Sc2WC2 (space group P-3m1) by r2SCAN meta-GGA → net moment 0.0 μB/atom
HfTi4N4 (space group C2/m) by r2SCAN meta-GGA → net moment 0.0 μB/atom
SmLuO₃ (space group Pnma) by r2SCAN+rVV10 (remark: 4f moments left out) → net moment 0.0 μB/atom
Ti₂CSb (space group P6₃/mmc) by r2SCAN meta-GGA → net moment 0.0 μB/atom
triclinic disilver dimolybdate by r2SCAN meta-GGA → net moment 0.0 μB/atom
Ga₂AlAsTe₃ (space group Cm) by HSE06 hybrid DFT → net moment 0.0 μB/atom
Fe2MnSi (space group F-43m) by r2SCAN meta-GGA → net moment 2.0 μB/atom; vs experiment: Fe2MnSi (L2_1, Fm-3m): saturation moment per atom 0.583 μB
FeCo₇ (space group Im-3m) by r2SCAN meta-GGA → net moment 2.0 μB/atom
Y2Sc2Hg2O (space group I4/mmm) by r2SCAN meta-GGA → net moment 0.0 μB/atom
SrSn₃S₄ (space group R3m) by r2SCAN meta-GGA → net moment 0.0 μB/atom
Cu2SiSeS2 (space group Imm2) by HSE06 hybrid DFT → net moment 0.0 μB/atom
Nb₃WTe₂S₆ (space group Imm2) by rev-vdW-DF2 → net moment 0.0 μB/atom
ZnAs (space group Pbca) by r2SCAN+rVV10 → net moment 0.0 μB/atom
TiSn₈GeO₂₀ (space group Cmm2) by HSE06 hybrid DFT → net moment 0.0 μB/atom
Cu₂Al₃ (space group P-3m1) by r2SCAN meta-GGA → net moment 0.0 μB/atom
312 MAX phase Ti₃GeC₂ by r2SCAN meta-GGA → net moment 0.0 μB/atom